First-principles data

crystal; symmetry; theory; bulk modulus [GPa]
BiSb3Se6; R3m, #160; SevenNet-l3i5+D3(BJ) (machine-learned potential); 43